At the B3LYP-D4/C-PCM level, the fifth intermediate in the aqueous cleavage of the Ge-O bond of Ge(OH)F2-OGe(OH)3 (a cluster model of GeO2) by HF2⁻ (3 further explicit waters, etchant at 1 mol/L, associative path; at this point: adduct) shows a Ge(central)–O(leaving) bond length of 2.007 Å.

At the HSE level, Ir_Si in 3C-carborundum (F-43m, no. 216) (3C polytype, charge 0, spin 1/2, about Cs symmetry, nucleus: C with 4 Si at 1.88 to 1.89 Å, 4.77 Å from the atom with the most spin, mean of 2 alike, the 4th highest in isotropic coupling's size of 4 such) (remark: probably depends on the cell's size) shows a smallest-magnitude principal value of the ¹³C hyperfine tensor of 10.1 MHz, a principal ¹³C hyperfine coupling constant of intermediate magnitude of 10.2 MHz, a ¹³C hyperfine tensor eigenvalue with the largest absolute value of 12.2 MHz and a core-polarization contribution to the ¹³C isotropic hyperfine coupling constant of -0.36 MHz.

According to PBEsol on r²SCAN geometries, one impact of a neutral 25 eV Kr atom on bare Mo(110) surface (incident along the normal, aimed at a point 0.1 Å from the highest Mo atom, on a line that passes 0.10 Å from Mo at the top and 1.47 Å from Mo 2.1 Å below the top, slab at 0 K, at the moment of the greatest force on the projectile) (remark: not checked against measurements; one trajectory, not a mean) has a P.E. w.r.t. the resting slab and a non-interacting projectile of 13.90 eV.

According to optB86b-vdW on r²SCAN geometries, Sb_Ti in RuTi (Pm-3m, no. 221) (rich limits set by the pure elements or spontaneous vacancies, ignoring other compounds) (remark: not checked against measurements) has a solution energy of Sb under Ru-rich conditions, relative to bulk Sb of -0.31 eV and a solution energy of Sb under Ti-rich conditions, relative to bulk Sb of 1.22 eV.